DFT results

HfO2 (hafnium oxide) (Pca21), point defect Ta_Hf, charge -1, spin 1, about C1 symmetry, nucleus: O with 3 Hf at 2.11 to 2.22 Å and 1 Ta at 2.19 Å, 2.19 Å from the atom with the most spin by PBEsol on HSE06 geometries (remark: the electron may be partly the host's own) => isotropic ¹⁷O hyperfine coupling a 0.86 MHz, axial ¹⁷O hyperfine coupling b (A∥ = a + 2b) 1.99 MHz, quadrupole coupling eQVzz/h of ¹⁷O -1.72 MHz, net spin on the atom (in its Voronoi cell) 0.074 electrons
monoclinic zirconia, point defect S_O, charge +1, spin 1/2, on the O site with 3 Zr at a mean 2.09 Å, about C1 symmetry, nucleus: Zr with 6 O at 2.07 to 2.20 Å and 1 S at 2.47 Å, 2.47 Å from the atom with the most spin by r2SCAN on HSE06 geometries (remark: this charge is never the stable one; the isotropic part lacks core polarization; in a test radical the isotropic part was over 25% off the all-electron value) => axial ⁹¹Zr hyperfine coupling b (A∥ = a + 2b) 0.76 MHz
amorphous As2Se3 network, reaction Se-Se + H2O → Se-OH + H-Se of one molecule with one Se-Se bond, reacting bond 2.36 Å long, chosen for a low transition-state energy, attacked atom Se bonded to 1 Se and 1 As, leaving atom Se bonded to 1 Se and 1 As, angle 99° to the bond by PBE0-D3(BJ) on r2SCAN+rVV10 geometries (remark: barely checked against measurements; a learned potential made the glass; probably about 0.2 eV too low, to judge by coupled cluster on molecules; a higher saddle may lie on the way) => transition-state energy (relative to the free gas and the empty glass) 1.24 eV, activation barrier (from the molecule's lowest state beside the bond) 1.43 eV
OOH on the (111) surface of rhodium precovered with 11.9 oxygen atoms per nm², in-plane cell area 1.01 nm² by RPBE//rev-vdW-DF2 (remark: the same calculation in rev-vdW-DF2 missed its lab check on clean surfaces; the layer rearranges into a higher form than its reference, and a lower one may exist; an adsorbed state may be short-lived) => formation energy (against H2O(g) and H2(g)) 4.60 eV